First-principles data

Sc4SbS3 (space group P63/mmc, #194) / r2SCAN / enthalpy of formation: -1.84 eV/atom
La10Sn4O3 (space group I4/mmm) / r2SCAN+rVV10 / enthalpy of formation: -1.63 eV/atom
LuNi5 (space group P6/mmm, #191), (11-22) surface / r2SCAN / work function φ: 4.16 eV
pseudowollastonite-type barium metagermanate (space group C2/c, #15) / r2SCAN / net magnetization: 0.00 μ_B/atom
Ba2Sn3O8 (space group C2/m) / r2SCAN / net magnetization: 0.00 μ_B/atom
rock-salt ScSe (space group Fm-3m), (100) surface / PBEsol / surface energy per unit area: 0.46 J/m²
NaSb3O4Br2 (space group Amm2, #38) / r2SCAN+rVV10 / density: 5.73 g/cc / decomposition energy ΔEd (compound minus competing phases): 12 meV per atom / cohesive energy: 3.82 eV/atom
LiAlTe2 (space group I-42d) / Boltzmann equation in r2SCAN / fraction of the phonon thermal conductivity carried by interband tunneling at room temperature (r2SCAN BTE): 1.31 % / anisotropy factor κ_lat(max)/κ_lat(min) at room temperature from the BTE with the r2SCAN meta-GGA: 1.34 / minimum over directions of the lattice thermal conductivity κl at room temperature from r2SCAN Boltzmann transport: 6.41 W m⁻¹ K⁻¹ / mean phonon Γ/ω at room temperature (r2SCAN BTE): 1.13 % / avg. lattice thermal conductivity (LTC) at room temperature with the r2SCAN meta-GGA: 7.14 W m⁻¹ K⁻¹
Ti2AlGe3 (space group Pmmn), spin-orbit: if heavy / r2SCAN / lowest principal resistivity ρ_min at room temperature (phonon scattering only): 15.40 micro-ohm cm / resistivity anisotropy ρ_max/ρ_min: 7.68 / phonon-limited resistivity at 77 K from the Ziman formula (r2SCAN, including any spin-orbit correction): 2.86 micro-ohm cm / d ln ρe-ph/dT at room temperature (r2SCAN, SOC-corrected where applicable): 0.386 % per K / electron transport relaxation time τtr at room temperature (Drude model, r2SCAN, incl. any SOC correction): 17.5 fs / plasma frequency ωp (r²SCAN, with any spin-orbit correction): 3.32 eV
BaSiP2 (space group I-42d, #122) / r2SCAN / volume per atom: 24.7 Å³ per atom
Zr3SiC2 (space group P63/mmc, #194), (20-21) surface / r2SCAN / surface energy per unit area: 2.00 J/m²
Y6C3Te2 (space group C2/m, #12) / r2SCAN+rVV10 / density: 5.34 g/cc / decomposition energy ΔEd (compound minus competing phases): -2 meV per atom / cohesive energy: 5.85 eV/atom / density of states at the Fermi level: 0.30 per eV per atom
Mg5ZnO6 (space group C2/m) / r2SCAN / static relative permittivity: 11.4
arsenic(V) sulfide (space group P21/c, #14), (100) surface / r2SCAN+rVV10 / surface energy per unit area: 0.15 J/m²
Li3YIn4 (space group R-3m, #166) / r2SCAN / enthalpy of formation: -0.41 eV/atom
Zr3GeO (space group Cmcm, #63) / linear response in r2SCAN / EPC constant λ: 0.34
Ru3AlSi2 (space group P4/mmm) / r2SCAN / enthalpy of formation: -0.74 eV/atom
Th4AlGe (space group I422, #97) / r2SCAN+rVV10 / shear modulus G: 35 GPa / E: 92 GPa
thortveitite-type In2Ge2O7 (space group C2/m) / r2SCAN+rVV10 / density: 5.70 g/cc / decomposition energy ΔEd (compound minus competing phases): 41 meV per atom / cohesive energy: 4.88 eV/atom
Ho3GaTe2 (space group Immm, #71) / Boltzmann equation in r2SCAN+rVV10 / fraction of the phonon thermal conductivity carried by interband tunneling at room temperature (r2SCAN BTE): 1.43 % / mean relative phonon linewidth at room temperature (dispersion-corrected r2SCAN): 0.7 %
ZnBeO2 (space group Pna21, #33) / DD-RSH-CAM with spin-orbit coupling / computed band gap Eg: 6.51 eV
Y3ZrO (space group Pm-3m, #221), (100) surface / r2SCAN / surface energy per unit area: 1.12 J/m²
rubidium sulphide (space group Pnma, #62) / r2SCAN / shear modulus G: 7 GPa / E: 19 GPa
AgCd2AlS4 (space group Pmn21, #31), temperature: 300 / r2SCAN / c-axis phonon thermal conductivity κph at room temperature (Boltzmann transport equation, r²SCAN meta-GGA): 1.87 W m⁻¹ K⁻¹